Relaxed structures from a DFT study of these cases:
- (cyclopentadienyl)tris(dimethylamido)hafnium adsorbed on a full inhibitor layer of octylphosphonic acid (bound by OctPO3H2 → PC8H18O3* + ½ H2; 5.4 per nm²) on bare Cu(111)
- the reaction HfCp(NMe2)3 → Hf(C5H5)(NMe2)2* + NMe2* (HfCp(NMe2)3 = (cyclopentadienyl)tris(dimethylamido)hafnium) at a full inhibitor layer of octylphosphonic acid (bound by OctPO3H2 → PC8H18O3* + ½ H2; 5.4 per nm²) on bare Cu(111)
- the reaction HfCp(NMe2)3 → C11H22HfN3* + H* (by C-H scission; HfCp(NMe2)3 = (cyclopentadienyl)tris(dimethylamido)hafnium) at a full inhibitor layer of octylphosphonic acid (bound by OctPO3H2 → PC8H18O3* + ½ H2; 5.4 per nm²) on bare Cu(111)
- the reaction [C8H17O3P]H* + HfCp(NMe2)3 → [C8H17O3P]Hf(C5H5)(NMe2)2* + HNMe2 (HfCp(NMe2)3 = (cyclopentadienyl)tris(dimethylamido)hafnium) at a full inhibitor layer of octylphosphonic acid (bound by OctPO3H2 → PC8H18O3* + ½ H2; 5.4 per nm²) on bare Cu(111)
- (cyclopentadienyl)tris(dimethylamido)hafnium adsorbed on a full inhibitor layer of octylphosphonic acid (bound by OctPO3H2 → PC8H18O3* + ½ H2; 5.4 per nm²), less one molecule per cell, on bare Cu(111)
- the reaction [C8H17O3P]H* + HfCp(NMe2)3 → [C8H17O3P]Hf(C5H5)(NMe2)2* + HNMe2 (HfCp(NMe2)3 = (cyclopentadienyl)tris(dimethylamido)hafnium) at a full inhibitor layer of octylphosphonic acid (bound by OctPO3H2 → PC8H18O3* + ½ H2; 5.4 per nm²), less one molecule per cell, on bare Cu(111)
- the reaction HfCp(NMe2)3 → Hf(C5H5)(NMe2)2* + NMe2* (HfCp(NMe2)3 = (cyclopentadienyl)tris(dimethylamido)hafnium) at a full inhibitor layer of octylphosphonic acid (bound by OctPO3H2 → PC8H18O3* + ½ H2; 5.4 per nm²), less one molecule per cell, on bare Cu(111)
- the reaction HfCp(NMe2)3 → C11H22HfN3* + H* (by C-H scission; HfCp(NMe2)3 = (cyclopentadienyl)tris(dimethylamido)hafnium) at a full inhibitor layer of octylphosphonic acid (bound by OctPO3H2 → PC8H18O3* + ½ H2; 5.4 per nm²), less one molecule per cell, on bare Cu(111)

They can include metastable forms and reference structures, such as a clean host or a free molecule. Learned potentials proposed many of the starting structures, and made any amorphous part.

A slab (C75Cu108H167HfN3O24P8), relaxed in r2SCAN+rVV10 with the first 54 atoms held:
386
Lattice="13.0813 0 0 -6.5407 11.3288 0 0 0 40" pbc="T T F"
Cu 2.907 0 6
Cu 7.267 0 6
Cu 11.628 0 6
Cu 0.727 1.259 6
Cu 5.087 1.259 6
Cu 9.448 1.259 6
Cu -1.454 2.518 6
Cu 2.907 2.518 6
Cu 7.267 2.518 6
Cu 0.727 3.776 6
Cu 5.087 3.776 6
Cu 9.448 3.776 6
Cu -1.454 5.035 6
Cu 2.907 5.035 6
Cu 7.267 5.035 6
Cu -3.634 6.294 6
Cu 0.727 6.294 6
Cu 5.087 6.294 6
Cu -1.454 7.553 6
Cu 2.907 7.553 6
Cu 7.267 7.553 6
Cu -3.634 8.811 6
Cu 0.727 8.811 6
Cu 5.087 8.811 6
Cu -5.814 10.07 6
Cu -1.453 10.07 6
Cu 2.907 10.07 6
Cu 1.454 0 8.056
Cu 5.814 0 8.056
Cu 10.174 0 8.056
Cu -0.727 1.259 8.056
Cu 3.634 1.259 8.056
Cu 7.994 1.259 8.056
Cu 1.454 2.518 8.056
Cu 5.814 2.518 8.056
Cu 10.174 2.518 8.056
Cu -0.727 3.776 8.056
Cu 3.634 3.776 8.056
Cu 7.994 3.776 8.056
Cu -2.907 5.035 8.056
Cu 1.454 5.035 8.056
Cu 5.814 5.035 8.056
Cu -0.727 6.294 8.056
Cu 3.634 6.294 8.056
Cu 7.994 6.294 8.056
Cu -2.907 7.553 8.056
Cu 1.454 7.553 8.056
Cu 5.814 7.553 8.056
Cu -5.087 8.811 8.056
Cu -0.727 8.811 8.056
Cu 3.634 8.811 8.056
Cu -2.907 10.07 8.056
Cu 1.454 10.07 8.056
Cu 5.814 10.07 8.056
Cu 2.176 1.252 10.098
Cu -0.035 2.514 10.099
Cu 4.345 2.507 10.07
Cu 2.17 3.756 10.15
Cu 6.56 3.753 10.097
Cu 10.903 3.76 10.146
Cu -0.001 5.003 10.134
Cu 4.348 5.034 10.087
Cu 8.717 5.009 10.06
Cu -2.179 6.257 10.091
Cu 2.181 6.258 10.083
Cu 6.554 6.283 10.124
Cu -0.014 7.537 10.071
Cu 4.366 7.525 10.088
Cu 8.71 7.542 10.093
Cu -2.195 8.794 10.054
Cu 2.162 8.796 10.095
Cu 6.531 8.784 10.136
Cu -0.007 10.046 10.097
Cu -4.396 10.067 10.136
Cu 4.348 10.063 10.095
Cu -2.218 11.326 10.109
Cu 2.152 11.316 10.128
Cu 6.515 11.31 10.089
Cu 10.872 1.234 10.172
Cu 6.523 1.256 10.151
Cu 8.71 2.476 10.167
Cu 0.707 1.263 12.03
Cu 5.099 3.776 12.014
Cu 9.456 6.268 12.048
Cu -1.508 10.061 12.049
Cu 5.039 1.246 12.13
Cu 2.919 2.515 12.148
Cu 9.465 3.754 12.102
Cu 7.284 5.026 12.105
Cu 0.755 6.278 12.054
Cu 5.129 6.282 12.132
Cu 2.916 7.522 12.055
Cu -1.492 7.551 12.061
Cu -3.627 8.823 12.08
Cu 0.684 8.795 12.138
Cu 5.029 8.756 12.103
Cu 2.886 10.031 12.104
Cu 0.627 11.279 12.14
Cu 11.576 2.489 12.195
Cu 0.719 3.744 12.194
Cu 2.924 5.021 12.177
Cu -1.421 5.07 12.218
Cu 7.315 7.562 12.204
Cu 7.205 10.053 12.174
Cu -3.734 11.307 12.207
Cu 5.078 11.315 12.163
Cu 9.372 1.186 12.254
Cu 7.222 2.513 12.263
O 8.781 4.8 13.736
O 0.827 7.529 13.77
O 4.22 1.944 13.859
O -2.892 8.744 13.942
O 6.014 10.482 13.901
O 0.781 3.32 14.128
O 5.388 6.112 14.069
O 3.974 9.044 14.138
O 0.208 11.068 14.114
O 9.151 0.53 14.171
O 11.508 2.371 14.199
O 3.073 5.062 14.182
O -1.138 6.007 14.248
O 7.908 7.653 14.193
O 2.364 0.294 14.267
O 7.115 3.027 14.337
H -1.09 11.167 14.84
H 0.998 0.832 14.947
P 3.573 1.002 14.89
H 10.167 2.723 14.89
H 5.688 3.617 14.946
P 8.254 3.901 14.877
H 1.794 5.379 14.937
P 4.371 5.391 14.933
H -2.422 6.411 14.946
P 0.07 6.744 14.855
P -3.866 8.057 14.894
H 6.704 8.066 14.945
H 2.665 9.371 14.877
P 5.175 9.651 14.888
P -0.27 2.626 14.974
P 1.49 11.199 14.955
O 1.924 9.768 15.436
O -1.927 11.286 15.41
O 0.32 1.283 15.532
O 9.428 3.074 15.486
O 5.012 4.083 15.515
O 1.066 5.762 15.535
O -3.173 6.798 15.51
O 6.022 8.525 15.547
H -1.171 8.492 15.887
H 10.571 0.058 16.046
H 6.993 5.582 15.967
H -4.917 9.845 16.018
H 2.425 2.69 16.073
H 3.286 7.121 16.086
H 6.947 1.522 16.209
H -1.329 4.338 16.173
C -0.401 7.793 16.227
C 7.758 4.875 16.295
C -4.218 9.067 16.334
C 4.732 10.605 16.344
C 3.149 1.925 16.366
C 3.966 6.325 16.405
H 0.492 8.388 16.435
C 7.621 0.71 16.491
C -0.678 3.515 16.476
H 8.644 5.462 16.536
H 4.065 2.461 16.623
H -3.28 9.573 16.58
H 5.658 11.119 16.61
H 4.886 6.82 16.726
H 0.243 3.971 16.845
H 8.537 1.186 16.852
H 10.901 2.112 17.173
H 2.521 4.911 17.192
H -1.695 6.386 17.243
H 7.461 7.69 17.242
H -0.414 10.634 17.199
H 1.782 0.536 17.313
H 6.454 3.454 17.283
H 3.322 9.243 17.277
C 7.315 4.083 17.522
C 3.357 5.517 17.549
C -0.834 7.017 17.473
C -4.756 8.29 17.537
C 4.232 9.788 17.538
C 2.667 1.122 17.57
C -1.342 2.687 17.575
C 0.451 11.177 17.589
H 8.122 3.413 17.839
H -0.025 6.347 17.78
H 4.985 9.039 17.804
H 3.445 0.412 17.874
H 4.104 4.818 17.941
H -3.992 7.587 17.885
H 1.171 10.425 17.928
H -0.624 1.962 17.974
H 2.155 7.155 18.246
H 10.513 4.304 18.267
H 6.215 5.751 18.314
H -1.929 8.679 18.296
H 7.178 9.934 18.313
H 5.817 1.452 18.403
H 1.608 2.8 18.39
H 9.783 0.132 18.464
C -1.196 7.934 18.632
C 2.328 2.047 18.735
C -1.845 3.593 18.689
C 6.941 5.01 18.672
C 2.871 6.433 18.663
C -5.163 9.211 18.68
C 3.952 10.674 18.747
C 6.552 0.719 18.762
H -0.311 8.504 18.941
H 3.224 2.608 19.033
H 7.823 5.584 18.985
H 3.714 7.031 19.034
H -4.296 9.803 18.999
H 4.872 11.196 19.041
H 7.409 1.308 19.116
H -1.011 4.202 19.065
H 9.734 2.272 19.483
H 5.492 3.677 19.526
H 1.348 5.137 19.457
H -2.649 6.609 19.501
H 0.882 0.729 19.618
H 6.445 7.913 19.56
H 2.489 9.367 19.628
H -1.466 10.719 19.593
C 10.593 2.851 19.849
C 2.226 5.689 19.821
C -1.762 7.171 19.821
C 1.746 1.323 19.94
C 6.352 4.272 19.863
C 7.343 8.462 19.874
C 3.393 9.906 19.937
C -0.586 11.279 19.932
H -1.035 6.416 20.147
H 7.083 3.548 20.246
H 2.921 4.928 20.198
H 8.06 7.698 20.203
H 4.11 9.134 20.245
H 2.479 0.602 20.328
H 11.301 2.115 20.254
H 0.133 10.527 20.285
H 9.439 4.523 20.556
H 5.21 5.94 20.596
H 1.123 7.371 20.594
H 4.843 1.607 20.734
H 0.61 3.003 20.651
H -2.835 8.833 20.664
H 6.285 10.133 20.721
H 8.902 0.249 20.811
C 10.14 3.782 20.963
C 5.911 5.192 20.991
C 1.817 6.605 20.966
C -2.124 8.065 20.997
C 6.999 9.367 21.05
C 5.561 0.858 21.091
C 1.315 2.264 21.057
C 3.063 10.796 21.128
H -2.078 4.357 21.324
H 2.7 7.152 21.32
H -1.23 8.61 21.325
H 6.443 1.425 21.42
H 2.182 2.84 21.407
H 6.775 5.758 21.361
H -5.182 9.914 21.36
H 3.97 11.325 21.452
H 8.597 2.526 21.786
H 4.382 3.897 21.769
H 0.271 5.354 21.795
H -0.187 0.963 21.879
H -3.631 6.792 21.861
H 5.506 8.099 21.947
H 1.559 9.516 21.983
H -2.465 10.896 21.967
C 9.489 3.065 22.135
C 5.255 4.449 22.145
C 1.18 5.867 22.135
C 0.668 1.552 22.236
C -2.717 7.311 22.179
C 6.422 8.624 22.248
C 4.966 0.124 22.285
C 2.469 10.039 22.308
H 10.17 2.295 22.519
H 5.945 3.687 22.525
H 1.858 5.074 22.473
H -2.023 6.522 22.494
H 7.124 7.841 22.563
H 3.167 9.252 22.626
H -0.861 10.699 22.644
H 1.376 0.825 22.658
H -0.497 3.229 22.9
H 8.458 4.8 22.874
H 4.165 6.142 22.899
H 0.175 7.575 22.962
H -3.709 9.01 23.034
H 3.887 1.809 23.061
H 5.43 10.325 23.102
H 7.993 0.394 23.174
C 0.202 2.501 23.331
C 9.102 4.004 23.268
C 4.821 5.354 23.289
C 0.841 6.776 23.309
C 4.595 1.057 23.43
C -3.029 8.215 23.362
C 6.116 9.535 23.43
C 2.137 10.93 23.498
H 10.004 4.505 23.64
H 1.756 7.276 23.649
H 5.488 1.614 23.741
H 1.058 3.085 23.688
H 5.7 5.872 23.692
H -2.109 8.72 23.678
H 7.036 10.048 23.735
H 9.59 0.111 23.831
H 3.205 4.109 24.027
H 7.45 2.865 24.078
H 11.738 1.239 24.186
H -0.715 5.525 24.163
H 8.498 7.003 24.282
H 4.59 8.294 24.349
C 8.397 3.298 24.413
C 4.106 4.602 24.404
H 0.6 9.665 24.363
H -3.451 11.131 24.365
C -0.458 1.795 24.507
C 0.197 6.043 24.478
C 4 0.345 24.636
C -3.639 7.485 24.551
C 5.519 8.802 24.623
C 1.524 10.167 24.665
H 9.005 2.48 24.809
H 4.746 3.82 24.821
H 0.871 5.289 24.892
H -2.969 6.705 24.924
H 0.226 1.079 24.971
H 6.204 8.042 25.007
H 2.208 9.399 25.035
H -1.836 10.947 25.052
H 8.183 3.975 25.243
H 3.81 5.268 25.218
H -0.771 2.506 25.274
H -0.073 6.73 25.284
H 3.744 1.051 25.429
H -3.837 8.177 25.373
H 5.294 9.487 25.444
H 1.286 10.83 25.499
H 6.868 1.58 26.086
H -2.172 4.498 26.074
H 6.241 5.256 26.069
H 5.834 2.916 26.597
H 10.23 3.057 26.846
C 6.466 2.108 26.963
C 10.718 4.012 27.045
H 7.949 7.119 26.951
C 6.339 5.59 27.091
H -2.327 6.673 27.258
H 8.866 1.033 27.361
H 5.826 1.39 27.5
H -1.382 3.808 27.499
C 7.235 6.579 27.554
N 7.523 2.611 27.807
N 9.901 4.841 27.904
C 8.384 1.513 28.226
H 4.837 4.349 28.178
C 5.598 5.115 28.202
C -2.521 6.101 28.178
Hf 8.033 4.419 28.61
H -1.55 5.944 28.673
H 7.816 0.735 28.758
H -3.123 6.728 28.841
H 9.173 1.864 28.897
C 7.062 6.703 28.952
C 6.044 5.801 29.351
H 7.605 7.368 29.607
H 5.688 5.656 30.359
N 8.451 3.933 30.553
H -2.642 4.581 30.653
H 6.522 3.135 30.806
C 9.662 4.175 31.302
C 7.419 3.36 31.39
H 10.049 3.245 31.749
H 7.753 2.417 31.848
H 9.503 4.883 32.131
H 7.124 4.032 32.212

A slab (C75Cu108H167HfN3O24P8), relaxed in r2SCAN+rVV10 with the first 54 atoms held:
386
Lattice="13.0813 0 0 -6.5407 11.3288 0 0 0 40" pbc="T T F"
Cu 2.907 0 6
Cu 7.267 0 6
Cu 11.628 0 6
Cu 0.727 1.259 6
Cu 5.087 1.259 6
Cu 9.448 1.259 6
Cu -1.454 2.518 6
Cu 2.907 2.518 6
Cu 7.267 2.518 6
Cu 0.727 3.776 6
Cu 5.087 3.776 6
Cu 9.448 3.776 6
Cu -1.454 5.035 6
Cu 2.907 5.035 6
Cu 7.267 5.035 6
Cu -3.634 6.294 6
Cu 0.727 6.294 6
Cu 5.087 6.294 6
Cu -1.454 7.553 6
Cu 2.907 7.553 6
Cu 7.267 7.553 6
Cu -3.634 8.811 6
Cu 0.727 8.811 6
Cu 5.087 8.811 6
Cu -5.814 10.07 6
Cu -1.453 10.07 6
Cu 2.907 10.07 6
Cu 1.454 0 8.056
Cu 5.814 0 8.056
Cu 10.174 0 8.056
Cu -0.727 1.259 8.056
Cu 3.634 1.259 8.056
Cu 7.994 1.259 8.056
Cu 1.454 2.518 8.056
Cu 5.814 2.518 8.056
Cu 10.174 2.518 8.056
Cu -0.727 3.776 8.056
Cu 3.634 3.776 8.056
Cu 7.994 3.776 8.056
Cu -2.907 5.035 8.056
Cu 1.454 5.035 8.056
Cu 5.814 5.035 8.056
Cu -0.727 6.294 8.056
Cu 3.634 6.294 8.056
Cu 7.994 6.294 8.056
Cu -2.907 7.553 8.056
Cu 1.454 7.553 8.056
Cu 5.814 7.553 8.056
Cu -5.087 8.811 8.056
Cu -0.727 8.811 8.056
Cu 3.634 8.811 8.056
Cu -2.907 10.07 8.056
Cu 1.454 10.07 8.056
Cu 5.814 10.07 8.056
Cu 2.175 1.25 10.098
Cu 6.522 1.254 10.15
Cu -0.036 2.512 10.099
Cu 4.344 2.505 10.07
Cu 2.169 3.753 10.148
Cu 6.559 3.751 10.097
Cu 10.903 3.757 10.145
Cu -0.002 5 10.133
Cu 4.348 5.032 10.088
Cu 8.716 5.007 10.06
Cu -2.179 6.255 10.091
Cu 2.181 6.255 10.082
Cu 6.553 6.281 10.123
Cu -0.015 7.535 10.07
Cu 4.366 7.523 10.088
Cu 8.709 7.54 10.092
Cu -2.196 8.792 10.054
Cu 2.161 8.793 10.093
Cu 6.53 8.782 10.137
Cu -0.008 10.044 10.097
Cu -4.397 10.064 10.136
Cu 4.348 10.06 10.094
Cu -2.219 11.325 10.109
Cu 2.151 11.314 10.125
Cu 6.515 11.308 10.088
Cu 10.871 1.232 10.169
Cu 8.709 2.475 10.165
Cu 0.706 1.26 12.031
Cu 5.099 3.773 12.016
Cu 9.456 6.266 12.048
Cu -1.508 10.059 12.049
Cu 5.039 1.244 12.13
Cu 2.918 2.512 12.145
Cu 9.465 3.752 12.102
Cu 7.284 5.024 12.105
Cu 0.754 6.275 12.053
Cu 5.13 6.28 12.132
Cu -1.492 7.549 12.06
Cu 2.914 7.519 12.054
Cu -3.627 8.822 12.08
Cu 0.684 8.792 12.136
Cu 5.026 8.754 12.106
Cu 2.883 10.029 12.099
Cu 0.626 11.277 12.141
Cu 11.577 2.485 12.195
Cu 0.718 3.741 12.194
Cu 2.924 5.019 12.177
Cu -1.422 5.068 12.218
Cu 7.315 7.56 12.202
Cu 7.204 10.051 12.174
Cu -3.734 11.306 12.206
Cu 5.077 11.311 12.16
Cu 9.372 1.184 12.251
Cu 7.222 2.51 12.261
O 8.784 4.796 13.734
O 0.829 7.524 13.766
O 4.227 1.943 13.859
O -2.884 8.739 13.938
O 6.023 10.482 13.901
O 0.783 3.32 14.126
O 5.392 6.112 14.068
O 3.987 9.038 14.136
O 0.213 11.063 14.115
O 9.157 0.524 14.166
O 11.512 2.367 14.2
O 3.078 5.06 14.181
O -1.133 5.999 14.248
O 7.915 7.651 14.19
O 2.371 0.293 14.267
O 7.119 3.022 14.336
H -1.083 11.164 14.84
H 1.004 0.832 14.949
P 3.58 1 14.89
H 10.173 2.719 14.888
H 5.692 3.615 14.947
P 8.258 3.897 14.876
H 1.801 5.377 14.936
P 4.376 5.39 14.933
H -2.416 6.405 14.945
P 0.074 6.74 14.854
P -3.858 8.054 14.891
H 6.712 8.064 14.946
H 2.676 9.366 14.872
P 5.185 9.649 14.888
P -0.267 2.625 14.975
P 1.498 11.193 14.953
O 1.933 9.761 15.431
O -1.92 11.283 15.409
O 0.327 1.283 15.534
O 9.432 3.069 15.484
O 5.018 4.084 15.516
O 1.073 5.761 15.535
O -3.167 6.793 15.508
O 6.032 8.525 15.549
H -1.167 8.488 15.884
H 10.578 0.055 16.045
H 6.999 5.577 15.969
H -4.907 9.842 16.016
H 2.432 2.688 16.074
H 3.29 7.119 16.086
H 6.959 1.515 16.211
H -1.329 4.335 16.174
C -0.396 7.791 16.224
C 7.764 4.87 16.295
C -4.208 9.064 16.332
C 4.739 10.603 16.343
C 3.157 1.923 16.367
C 3.972 6.324 16.405
H 0.497 8.385 16.43
C 7.633 0.703 16.49
C -0.675 3.514 16.477
H 8.65 5.457 16.534
H 4.073 2.46 16.622
H -3.269 9.57 16.576
H 5.665 11.118 16.609
H 4.892 6.821 16.724
H 8.551 1.178 16.848
H 0.247 3.972 16.843
H 10.903 2.116 17.182
H 2.528 4.911 17.197
H -1.689 6.386 17.246
H 7.474 7.687 17.244
H -0.404 10.635 17.207
H 1.792 0.535 17.318
H 6.46 3.453 17.287
H 3.329 9.243 17.279
C 7.324 4.077 17.523
C -0.827 7.015 17.472
C -4.743 8.287 17.536
C 4.241 9.786 17.538
C 2.678 1.121 17.573
C -1.333 2.685 17.579
C 3.365 5.517 17.552
C 0.468 11.171 17.591
H 8.131 3.405 17.836
H -0.018 6.344 17.777
H 4.993 9.035 17.8
H 3.457 0.411 17.874
H 4.113 4.817 17.941
H -3.978 7.585 17.883
H 1.186 10.413 17.921
H -0.616 1.955 17.969
H 10.538 4.308 18.289
H 6.233 5.748 18.322
H 2.167 7.156 18.253
H -1.915 8.681 18.299
H 7.192 9.932 18.314
H 5.853 1.451 18.421
H 1.619 2.797 18.398
H 9.799 0.13 18.471
C -1.182 7.934 18.632
C 2.343 2.046 18.738
C -1.822 3.591 18.701
C 6.959 5.005 18.675
C 2.884 6.433 18.667
C -5.148 9.209 18.679
C 3.968 10.671 18.748
C 6.586 0.712 18.771
H -0.295 8.501 18.938
H 3.24 2.609 19.03
H 7.845 5.576 18.983
H 3.729 7.029 19.036
H -4.28 9.802 18.996
H 4.891 11.191 19.038
H 7.451 1.294 19.119
H -0.98 4.192 19.072
H 9.755 2.278 19.503
H 5.512 3.677 19.539
H 1.363 5.138 19.467
H -2.635 6.612 19.506
H 0.903 0.729 19.634
H 6.463 7.913 19.566
H 2.507 9.367 19.639
H -1.432 10.718 19.611
C 2.242 5.689 19.828
C -1.745 7.171 19.823
C 1.772 1.321 19.948
C 10.622 2.847 19.864
C 6.376 4.268 19.87
C 7.362 8.461 19.876
C 3.417 9.902 19.942
C -0.547 11.273 19.945
H -1.02 6.414 20.146
H 7.107 3.541 20.247
H 2.938 4.928 20.202
H 8.079 7.696 20.202
H 4.133 9.125 20.24
H 2.507 0.597 20.326
H 11.328 2.104 20.257
H 0.171 10.519 20.291
H 9.49 4.526 20.592
H 5.248 5.943 20.609
H 1.143 7.373 20.604
H 0.648 3.002 20.679
H -2.811 8.836 20.669
H 6.309 10.133 20.728
H 8.941 0.247 20.83
H 4.894 1.606 20.754
C 10.188 3.775 20.988
C 5.946 5.191 21.001
C 1.837 6.605 20.974
C -2.101 8.066 21
C 5.612 0.853 21.107
C 1.356 2.259 21.072
C 7.025 9.366 21.053
C 3.103 10.79 21.138
H -2.021 4.339 21.345
H 2.722 7.151 21.326
H -1.204 8.608 21.325
H 6.498 1.417 21.431
H 2.229 2.831 21.414
H 6.815 5.751 21.366
H -5.155 9.912 21.359
H 4.016 11.314 21.453
H 8.64 2.53 21.816
H 4.416 3.9 21.784
H 0.289 5.358 21.806
H -0.144 0.965 21.91
H -3.609 6.797 21.868
H 5.534 8.101 21.958
H 1.602 9.517 22.009
H -2.411 10.892 21.988
C 1.202 5.868 22.145
C 9.54 3.056 22.161
C 5.29 4.452 22.158
C -2.693 7.314 22.183
C 5.019 0.122 22.304
C 0.723 1.543 22.257
C 6.453 8.624 22.254
C 2.519 10.033 22.323
H 10.217 2.277 22.533
H 5.98 3.69 22.541
H 1.878 5.072 22.478
H -2 6.524 22.498
H 7.155 7.84 22.565
H 3.216 9.241 22.63
H 1.431 0.807 22.66
H -0.806 10.7 22.665
H 8.536 4.797 22.923
H 4.203 6.15 22.904
H -0.413 3.226 22.958
H 0.205 7.578 22.979
H -3.679 9.016 23.039
H 3.938 1.808 23.075
H 5.47 10.326 23.116
H 8.065 0.393 23.206
C 9.173 3.99 23.305
C 4.858 5.363 23.298
C 0.871 6.776 23.321
C 4.647 1.058 23.446
C 0.285 2.486 23.369
C -2.999 8.221 23.366
C 6.157 9.535 23.438
C 2.21 10.924 23.519
H 1.154 3.056 23.718
H 10.084 4.477 23.673
H 5.738 5.882 23.698
H 1.788 7.273 23.658
H -2.077 8.726 23.676
H 7.08 10.046 23.737
H 9.671 0.101 23.837
H 5.538 1.617 23.756
H 3.236 4.131 24.044
H 7.512 2.867 24.122
H 11.819 1.237 24.238
H -0.689 5.534 24.183
H 8.527 7.018 24.295
C 8.469 3.282 24.45
C 4.142 4.618 24.416
H 4.636 8.296 24.369
H 0.678 9.671 24.41
H -3.395 11.128 24.382
C -0.361 1.774 24.549
C 0.229 6.043 24.492
C -3.605 7.495 24.558
C 5.567 8.803 24.636
C 4.052 0.348 24.654
C 1.612 10.164 24.695
H 9.07 2.452 24.832
H 4.778 3.832 24.833
H 0.901 5.283 24.897
H -2.937 6.71 24.926
H 0.32 1.04 24.987
H 6.254 8.043 25.015
H 2.297 9.39 25.051
H -1.782 10.957 25.076
H 3.855 5.287 25.23
H -0.647 2.478 25.332
H 8.275 3.954 25.289
H -0.027 6.729 25.303
H 3.789 1.057 25.443
H -3.794 8.188 25.38
H 5.349 9.489 25.458
H 1.396 10.828 25.534
H 6.33 5.26 26.029
H -2.131 4.337 26.131
H 6.908 1.55 26.158
H 5.912 2.95 26.559
H 8.048 7.109 26.919
C 6.48 2.128 26.991
H 10.228 2.953 26.965
C 6.407 5.613 27.047
C 10.733 3.906 27.122
H -2.236 6.566 27.204
H 5.776 1.46 27.512
C 7.309 6.596 27.514
H 8.795 0.955 27.567
H -1.378 3.706 27.604
N 7.511 2.612 27.881
N 9.922 4.796 27.924
H 4.854 4.422 28.118
C 5.628 5.175 28.147
C -2.471 6.051 28.149
C 8.288 1.489 28.386
Hf 8.039 4.441 28.625
H -1.519 5.895 28.678
H -3.073 6.73 28.759
H 7.65 0.758 28.905
C 7.1 6.753 28.903
H 9.053 1.824 29.091
C 6.056 5.878 29.292
H 7.638 7.422 29.559
H 5.67 5.762 30.294
N 8.439 4.023 30.586
H -2.62 4.56 30.645
H 6.475 3.332 30.889
C 9.668 4.232 31.317
C 7.387 3.54 31.455
H 10.004 3.305 31.808
H 7.68 2.604 31.955
H 9.555 4.988 32.11
H 7.133 4.264 32.248
